V40Si24O (C2/m), no spin
functional: r²SCAN
theoretical Eg: 0.00 eV

Ba3ZnTa2O9 (P-3m1, no. 164)
functional: r²SCAN
average volume per atom: 13.7 Å^3/atom

Gd3TlO (Pm-3m)
functional: r²SCAN
maximum local magnetic moment: 7.04 Bohr magnetons
μ0M: 0.00 T
magnitude of the spin polarization at the Fermi level: 0.00 %
E(lowest non-FM order) − E(FM): -25 meV per magnetic atom

K2SrV4O12 (P4/nbm)
functional: r²SCAN+U
incompressibility: 43 GPa

Ba3Ti3O8 (C2/m)
functional: r²SCAN+rVV10
average volume per atom: 13.8 Å^3/atom

V5Cr3 (P4/mmm, no. 123)
functional: r²SCAN
average volume per atom: 12.6 Å^3/atom

CsAgZrTe3 (Cmcm)
functional: r²SCAN+rVV10
net spin moment: 0.00 μB/atom

LiSnTe2 (C2/c, no. 15), neutral point defect V_Sn
functional: r²SCAN+rVV10
net magnetic moment of the vacancy supercell relative to the pristine supercell: 0.00 Bohr magnetons

Cu2HfSn (Fm-3m), (110) surface
functional: r²SCAN
remark: on (110), with the saddle 0.58 eV below the gas
H2O dissociation barrier starting from the gas-phase molecule at the r2SCAN level: 0.00 eV

Mg2AlAsN4 (P1)
functional: r²SCAN
incompressibility: 158 GPa

Mg3ZnS4 (Pmn21)
functional: r²SCAN+rVV10
ΔHf: -1.48 eV/atom

Zn2AsN3 (Cmc21, no. 36)
functional: HSE
net spin moment: 0.00 μB/atom

SrMgH4 (Cmc21)
functional: HSE
theoretical minimum vertical gap between the valence and conduction bands: 4.25 eV

HfAsS (Immm, no. 71)
functional: r²SCAN+rVV10
shear modulus of elasticity: 78 GPa
Young's modulus: 192 GPa

Nb3N2 (R-3c, no. 167)
functional: HSE
theoretical density: 8.35 g/cm³
energy relative to competing phases: 35 meV atom⁻¹

La2Ni3Ir (R-3m, no. 166)
functional: r²SCAN
incompressibility: 129 GPa

MgPt2Ge (Cmcm, no. 63)
functional: r²SCAN
average volume per atom: 16.1 Å^3/atom

Lu2Zr2O7 (C2/m, no. 12)
functional: PBEsol, at the ground state's structure
estimated depth of the Ce³⁺ 5d level below the conduction band edge: 0.12 eV

Fe4Ta2O9 (P-1), neutral O vacancy, O-rich
functional: r²SCAN
energy of formation: 5.20 eV

Mg2RhZn3 (R-3m, no. 166), (21-31)-oriented surface
functional: r²SCAN
WF: 3.91 eV

InAlSb2 (I-42d, no. 122)
functional: r²SCAN+rVV10
incompressibility: 52 GPa

Cu3O2F2 (P21/c, no. 14)
functional: r²SCAN
theoretical density: 5.43 g/cm³
energy relative to competing phases: 44 meV atom⁻¹
cohesive energy (E_coh): 3.92 eV/atom

Cu2Ga2Te3S (C2), (110) surface
functional: r²SCAN+rVV10
surface energy γ: 0.53 J/m²

InGeSe3 (P-31m, no. 162)
functional: r²SCAN
ΔHf: -0.52 eV/atom

LiSrN (P42/mmc, no. 131)
functional: evGW0 from r²SCAN
lowest direct quasiparticle bandgap at the evGW₀ level: 1.85 eV

Ca7Ce8CrRe8H48 (F-43m, no. 216)
functional: r²SCAN
remark: the magnetic order is undecided
maximum local magnetic moment: 3.96 Bohr magnetons
μ0M: 0.18 T
E(lowest non-FM order) − E(FM): 1 meV per magnetic atom

cubic antiperovskite MgNi3C, (100)-oriented surface
functional: r²SCAN
surface energy γ: 1.73 J/m²

ReSi (P213, no. 198)
functional: GGA-PBEsol
ΔHf: -0.36 eV/atom
experiment: formation enthalpy = -52.7 kJ/mol, or -0.273 eV/atom (cubic, 298 K, uncertainty 20.9 kJ/mol)

ZrTe4 (I41/a, no. 88), (100)-oriented surface
functional: r²SCAN
surface energy γ: 0.19 J/m²

Tb2AlTe (Cmcm, no. 63)
functional: HSE
remark: 4f levels left out
theoretical Eg: 0.00 eV

Ba2Mg2Al15 (R-3m)
functional: r²SCAN
average volume per atom: 20.1 Å^3/atom

Zr5As2Te4 (C2/m, no. 12)
functional: r²SCAN
incompressibility: 75 GPa